Computed values

When the dissociation of adsorbed CH$_{3}$CCH into adsorbed CH$_{3}$CC and H on Ru(10$\bar{1}$1) is calculated with harmonic transition-state theory on rev-vdW-DF2 (remark: this method missed its lab check on barriers), the log10(k$_{f}$/s⁻¹) at 200 °C is 9.5, the log10(k$_{f}$/s⁻¹) at 300 °C is 10.2, the log10(k$_{f}$/s⁻¹) at 400 °C is 10.6, the log10 k$_{b}$ (s⁻¹ per site, unit coverages) at 300 °C is 5.7 and the log10 of the reactive sticking probability at 300 °C is 0.0.

When the dissociation of adsorbed CH$_{3}$CH(CH)NC(CH$_{3}$)NCH(CH$_{3}$)CH$_{3}$ into adsorbed CH$_{3}$CH(CH)NC(CH$_{3}$)NCH(CH$_{2}$)CH$_{3}$ and H on Co(0001) is calculated with harmonic transition-state theory on r2SCAN+rVV10//rev-vdW-DF2 (remark: the same calculation in rev-vdW-DF2 missed its lab check on barriers; its magnetic state may differ from rev-vdW-DF2's), the log10(k$_{f}$/s⁻¹) at 200 °C is 4.6, the log10(k$_{f}$/s⁻¹) at 300 °C is 6.0, the log10(k$_{f}$/s⁻¹) at 400 °C is 7.0 and the log10 k$_{b}$ (s⁻¹ per site, unit coverages) at 300 °C is 4.7.

When the reaction AlH(CH3)2* + CuI* → AlH(CH3)2I* + Cu* on Al-terminated θ-CuAl2(001) is calculated with harmonic transition-state theory on rev-vdW-DF2 (remark: this method missed its lab check on barriers; the surface itself rearranges), the base-10 logarithm of the per-site forward rate constant in s⁻¹ at 200 °C and unit coverages is 5.1, the base-10 logarithm of the per-site forward rate constant in s⁻¹ at 300 °C and unit coverages is 6.2, the base-10 logarithm of the per-site forward rate constant in s⁻¹ at 400 °C and unit coverages is 7.1 and the log10 k$_{b}$ (s⁻¹ per site, unit coverages) at 300 °C is 9.1.

We ran harmonic transition-state theory on optB88-vdW//rev-vdW-DF2 on the dissociation of adsorbed IrF$_{4}$ into adsorbed IrF$_{3}$ and F on Ir(111) (remark: the same calculation in rev-vdW-DF2 missed its lab check on barriers) and found that its log10(k$_{f}$/s⁻¹) at 200 °C is 8.9, its log10(k$_{f}$/s⁻¹) at 300 °C is 9.5, its log10(k$_{f}$/s⁻¹) at 400 °C is 9.9 and its log10 k$_{b}$ (s⁻¹ per site, unit coverages) at 300 °C is 4.9.

We ran harmonic transition-state theory on RPBE//rev-vdW-DF2 on the fragmentation Ta(CH$_{3}$)$_{2}$Cl(a) → Ta(CH$_{3}$)Cl(a) + CH$_{3}$(a) on (10$\bar{1}$1)-oriented ε-TaN with nitrogen termination and found that its log10(k$_{f}$/s⁻¹) at 200 °C is 10.6, its log10(k$_{f}$/s⁻¹) at 300 °C is 11.1, its log10(k$_{f}$/s⁻¹) at 400 °C is 11.4 and its log10 k$_{b}$ (s⁻¹ per site, unit coverages) at 300 °C is 5.4.

When the reaction O3* → O2* + O* on Rh(111) precovered with 4.0 Cl per nm² (1.01 nm² cell) is calculated with harmonic transition-state theory on rev-vdW-DF2 (remark: this method missed its lab check on clean surfaces' barriers; an adsorbed state may be short-lived; it may split as it lands; a stray imaginary mode, so a lower structure may lie near; no saddle was found on the path), the log10(k$_{f}$/s⁻¹) at 200 °C is 12.3, the log10(k$_{f}$/s⁻¹) at 300 °C is 12.6 and the log10(k$_{f}$/s⁻¹) at 400 °C is 12.8.

We ran harmonic transition-state theory on rev-vdW-DF2 on the reaction CH3NCH* → CH3NC* + H* on Sc/Si-terminated ScSi(010) (axes c < a < b) (remark: this method missed its lab check on barriers) and found that its log10(k$_{f}$/s⁻¹) at 200 °C is 5.8, its log10(k$_{f}$/s⁻¹) at 300 °C is 7.1, its log10(k$_{f}$/s⁻¹) at 400 °C is 8.0 and its log10 k$_{b}$ (s⁻¹ per site, unit coverages) at 300 °C is 6.1.

When the reaction tmeda* → CH3N(CH3)CH2CHN(CH3)CH3* + H* on Ni(111) (tmeda: tetramethylethylenediamine) is calculated with harmonic transition-state theory on rev-vdW-DF2 (remark: this method missed its lab check on barriers), the log10(k$_{f}$/s⁻¹) at 200 °C is 9.8, the log10(k$_{f}$/s⁻¹) at 300 °C is 10.6, the log10(k$_{f}$/s⁻¹) at 400 °C is 11.2, the log10 k$_{b}$ (s⁻¹ per site, unit coverages) at 300 °C is 7.6 and the log10 of the reactive sticking probability at 300 °C is 0.0.

When the conversion of adsorbed NH$_{3}$ and adsorbed oxygen into adsorbed NH$_{2}$ and adsorbed OH on Mo(110) is calculated with harmonic transition-state theory on optB88-vdW//rev-vdW-DF2 (remark: the same calculation in rev-vdW-DF2 missed its lab check on barriers; the barrier may be too low, as DFT didn't follow the whole path; a lower minimum lies just before the saddle), the base-10 logarithm of the per-site forward rate constant in s⁻¹ at 200 °C and unit coverages is 3.1, the base-10 logarithm of the per-site forward rate constant in s⁻¹ at 300 °C and unit coverages is 4.7 and the base-10 logarithm of the per-site forward rate constant in s⁻¹ at 400 °C and unit coverages is 5.8.

When the surface step Ta(CH$_{3}$)Cl$_{4}$* + H* ⟶ TaCl$_{4}$* + CH$_{4}$* on Al$_{3}$Ta(110) terminated by Al is calculated with harmonic transition-state theory on r2SCAN+rVV10//rev-vdW-DF2 (remark: the same calculation in rev-vdW-DF2 missed its lab check on barriers; a lower minimum lies just before the saddle), the base-10 logarithm of the per-site forward rate constant in s⁻¹ at 200 °C and unit coverages is 6.3, the base-10 logarithm of the per-site forward rate constant in s⁻¹ at 300 °C and unit coverages is 7.4 and the base-10 logarithm of the per-site forward rate constant in s⁻¹ at 400 °C and unit coverages is 8.1.

When Mo(NH$_{2}$)Cl* dissociation to MoCl* + NH$_{2}$* on β-Mo$_{2}$N(001) (Mo/N termination) is calculated with harmonic transition-state theory on rev-vdW-DF2 (remark: this method missed its lab check on barriers; the program warned about an electronic state), the log10(k$_{f}$/s⁻¹) at 200 °C is 1.6, the log10(k$_{f}$/s⁻¹) at 300 °C is 3.7 and the log10(k$_{f}$/s⁻¹) at 400 °C is 5.3.

We ran harmonic transition-state theory on optB88-vdW//rev-vdW-DF2 on I atom transfer from adsorbed SiHI to the Si-terminated (112) surface of tetragonal WSi$_{2}$, leaving SiH* (remark: the same calculation in rev-vdW-DF2 missed its lab check on barriers; no saddle was found on the path) and found that its log10(k$_{f}$/s⁻¹) at 200 °C is 11.9, its log10(k$_{f}$/s⁻¹) at 300 °C is 12.2, its log10(k$_{f}$/s⁻¹) at 400 °C is 12.4 and its log10 k$_{b}$ (s⁻¹ per site, unit coverages) at 300 °C is 9.5.

When the decomposition of CH$_{3}$N* into CH$_{3}$* and N* over Si/Ti-terminated TiSi$_{2}$(131) in the C54 phase (lattice constants ordered a < b < c) is calculated with harmonic transition-state theory on RPBE//rev-vdW-DF2, the log10(k$_{f}$/s⁻¹) at 200 °C is -3.0, the log10(k$_{f}$/s⁻¹) at 300 °C is -0.1, the log10(k$_{f}$/s⁻¹) at 400 °C is 2.0 and the log10 k$_{b}$ (s⁻¹ per site, unit coverages) at 300 °C is -1.7.

We ran harmonic transition-state theory on RPBE//rev-vdW-DF2 on the surface reaction CuI(ads) + H(ads) → Cu(ads) + HI(ads) on Cu(111) (remark: probably too high; no saddle, and the path may rise further) and found that its base-10 logarithm of the per-site forward rate constant in s⁻¹ at 200 °C and unit coverages is -1.2, its base-10 logarithm of the per-site forward rate constant in s⁻¹ at 300 °C and unit coverages is 1.6 and its base-10 logarithm of the per-site forward rate constant in s⁻¹ at 400 °C and unit coverages is 3.7.

When Al(CH3CH(CH2)CH3)3I* + TiI3* → Al(CH3CH(CH2)CH3)2I* + Ti(CH3CH(CH2)CH3)I3* on the Al-terminated Al3Ti(110) surface is calculated with harmonic transition-state theory on optB88-vdW//rev-vdW-DF2 (remark: the same calculation in rev-vdW-DF2 missed its lab check on barriers; only an estimate, as no saddle converged), the base-10 logarithm of the per-site forward rate constant in s⁻¹ at 200 °C and unit coverages is 0.1, the base-10 logarithm of the per-site forward rate constant in s⁻¹ at 300 °C and unit coverages is 2.0, the base-10 logarithm of the per-site forward rate constant in s⁻¹ at 400 °C and unit coverages is 3.4 and the log10 k$_{b}$ (s⁻¹ per site, unit coverages) at 300 °C is 2.5.

We ran harmonic transition-state theory on r2SCAN+rVV10//rev-vdW-DF2 on Al(CH$_{2}$CHCH$_{2}$)(CH$_{3}$)(a) → Al(CH$_{2}$CHCH$_{2}$)(a) + CH$_{3}$(a), NiAl(110), Al/Ni termination (remark: the same calculation in rev-vdW-DF2 missed its lab check on barriers) and found that its log10(k$_{f}$/s⁻¹) at 200 °C is 5.9, its log10(k$_{f}$/s⁻¹) at 300 °C is 7.1, its log10(k$_{f}$/s⁻¹) at 400 °C is 7.9 and its log10 k$_{b}$ (s⁻¹ per site, unit coverages) at 300 °C is 10.5.